Simulation summary

Cd$_{2}$OSe [Pnma] / MS0 / calculated HOMO-LUMO gap 0.000 eV
ordered W$_{0.75}$Mo$_{0.25}$S$_{1.75}$Se$_{0.25}$ [Pm], P-on-S substitution (site 6 of 7), 1 in 28 / DFT-HSE06 / calculated largest energy gap near the Fermi level 0.985 eV / calculated HOMO-LUMO gap 0.000 eV
Cd$_{5}$ZnSeTe$_{5}$ [Cm], neutral interstitial Se, 36-atom cell, from the pure elements / MACE-MPA-0 (machine-learned potential) / formation energy E$_{f}$ 0.57 eV
pyrite-type PbO$_{2}$, (001) face, 5.4 Å film / MACE-MPA-0 (machine-learned potential) / specific surface energy 0.79 J/m²
Mg2PdO4 [Imma], neutral O vacancy (next to 3 Mg and 1 Pd), 56-atom cell, from the pure elements / DFT-r2SCAN / formation energy E$_{f}$ 3.46 eV
Li$_{2}$TlMnBr$_{6}$ [P$\bar{1}$], neutral missing Br atom (site 3 of 3), 30-atom cell, from the pure elements / DFT-r2SCAN / formation energy E$_{f}$ 0.80 eV
BaMgAu2Ga [I-4m2], neutral Au vacancy, 25-atom cell, from the pure elements / DFT-PBEsol / formation energy E$_{f}$ 1.45 eV
PdPt$_{2}$Si$_{2}$ [P4/mbm] / WC / average DOS within approximately ±0.4 eV of the Fermi level 0.181 states/eV per atom
TiPtS$_{3}$Se [Cm], neutral antisite Ti on the Pt sublattice, 36-atom cell / HSE06+D3(BJ) / calculated largest energy gap near the Fermi level 1.084 eV / calculated HOMO-LUMO gap 1.084 eV
Ba$_{3}$RhC$_{3}$N$_{3}$ [P6$_{3}$/m] / PET-OMat-S (machine-learned potential) / ΔE$_{f}$ -0.66 eV atom⁻¹
ScSeS [P2$_{1}$] / DFT-HSE06 (remark: doubtful: the cell's symmetry or starting geometry may have kept it from a lower structure) / calculated band gap 1.49 eV
ordered TaW$_{0.5}$Mo$_{0.5}$ [Fm$\bar{3}$m], Mn-on-Mo substitution, 1 in 8 / DFT-PBEsol / average DOS within approximately ±0.4 eV of the Fermi level 0.689 states/eV per atom
ordered Mg$_{0.25}$Zn$_{0.75}$S$_{0.25}$Te$_{0.75}$ [Amm2], neutral antisite S on the Te sublattice (next to 1 Mg and 3 Zn), 32-atom cell / HISS / calculated largest energy gap near the Fermi level 1.741 eV / calculated HOMO-LUMO gap 1.741 eV
Y2SiSe [I41/amd] / MACE-MPA-0 (machine-learned potential) / volume 24.8 Å3/atom
MgNiSi [P4/nmm] / optB86b-vdW / average DOS within approximately ±0.4 eV of the Fermi level 0.512 states/eV per atom
MnFe3Co2 [Cmmm], (100) surface, 7.9 Å film / DFT-r2SCAN / specific surface energy 2.45 J/m²
Sc2Ti2BiSb [I4mm], neutral Sc-on-Bi antisite, 30-atom cell, from the pure elements / DFT-HSE06 (remark: doubtful: it includes the strain energy of another functional's geometry) / formation energy E$_{f}$ 3.26 eV
La$_{2}$Ni$_{2}$O$_{5}$ [P4$_{2}$/m], (101) face, 8.3 Å film / DFT-HSE06 / calculated band gap 2.57 eV
ZrPtSi [P-62m], (10-10) surface, 9.5 Å film / DFT-HSE06 / calculated band gap 0.00 eV
Pd$_{5}$Ge [C2/m], (110) face, 4.4 Å film / SOGGA (remark: doubtful: it includes the strain energy of another functional's geometry) / specific surface energy 1.71 J/m²
FeCo3Ge [Cmcm] / r2SCAN+rVV10 / average DOS within approximately ±0.2 eV of the Fermi level 0.533 states/eV per atom / near-E$_{F}$ spin polarization -37.30 % / max. atomic spin moment m$_{s}$ 3.045 Bohr magnetons
Mg$_{2}$Fe$_{3}$P [R$\bar{3}$m], neutral antisite Mg on the Fe sublattice, 24-atom cell, from the pure elements / mBEEF (remark: not the ground state; doubtful: it includes the strain energy of another functional's geometry) / formation energy E$_{f}$ 0.72 eV
melilite-type Ba$_{2}$CuGe$_{2}$O$_{7}$, (100) face, 8.5 Å film / DFT-HSE06 / nearest-neighbor distance averaged over all atoms 1.853 Å / slab thickness d between the centres of the outermost atoms 6.999 Å / min. internuclear distance 1.662 Å
VTe$_{4}$ [P4/mcc], (100) face, 6.4 Å film / PBEsol+DMFT / maximum long-time d-shell magnetic moment in the paramagnetic phase 0.399 Bohr magnetons / largest equal-time local magnetic moment of any d shell 1.918 Bohr magnetons / quasiparticle mass enhancement factor m*/m$_{b}$ 1.165